We ran r²SCAN + SOC on α-Bi2O2(SeO3) [Aem2] and found that its valence-band spin splitting is 0.00 meV, its CB spin splitting is 56 meV and its conduction-band spin-splitting coefficient α is 0.39 eV Å.

We ran r²SCAN+U on MnCr2VO8 [Cmmm] and found that its magnetic moment is 0.17 μ_B/atom.

We ran r2SCAN on Ta4Ga2C [Pbam] and found that its reflectivity for light of wavelength 450 nm is 48 %, its reflectivity for light of wavelength 550 nm is 49 %, its reflectivity for light of wavelength 633 nm is 50 % and its reflectivity for light of wavelength 650 nm is 50 %.

When K2ZrCl4F2 [C2/m] is calculated with r²SCAN+rVV10, the E_f is -2.76 eV per atom.

We ran r²SCAN+rVV10 on Sr2HfCl8 [C2/m] and found that its modulus of the hafnium nuclear quadrupole coupling e²Qq/h is 1221 MHz and its highest NQR transition frequency for Hf is 261 MHz.

When TaPt6Cu5 [Cmmm] is calculated with r2SCAN, the reflectivity for light of wavelength 450 nm is 59 %, the reflectivity for light of wavelength 550 nm is 59 %, the reflectivity for light of wavelength 633 nm is 58 % and the reflectivity for light of wavelength 650 nm is 58 %.

When KNa2BN2 [I4/mmm] is calculated with r2SCAN, the bulk modulus B is 48 GPa.

When La2Y [R-3m] is calculated with r2SCAN, the unscreened Drude plasma energy is 3.22 eV, the minimum principal-axis bare plasma energy ħω_p,min is 3.15 eV, the energy of the lowest plasmon mode is 9.63 eV, the −ε1/ε2 at 633 nm is 0.57, the αs (opaque sample) is 32 % and the visible transmittance T_vis at a film thickness of 10 nm is 22 %.

We ran r²SCAN+rVV10 on Ta2S8At [I422] and found that its ε2^inter(0.5 eV) is 5.2, its ε2^inter(0.75 eV) is 3.3, its ε2^inter(1 eV) is 2.7, its ε2^inter(1.25 eV) is 1.8, its ε2^inter(1.5 eV) is 1.7 and its ε2^inter(2 eV) is 3.4.

When WMoSe2S2 [P-3m1] is calculated with r²SCAN+rVV10 shifted to the HSE06 gap, the computed absorption threshold measured from the band-gap energy is 0.72 eV and the direct absorption onset at α = 10 μm⁻¹ is 2.12 eV.

We ran r²SCAN+rVV10 on RaAt2 [Fm-3m] and found that its mean atoms-in-molecules (AIM) basin volume for Ra is 34.7 Å^3 and its mean atoms-in-molecules (AIM) basin volume for At is 58.4 Å^3.

We ran r2SCAN on Ta3O2 [Aem2] and found that its E_f is -1.67 eV per atom.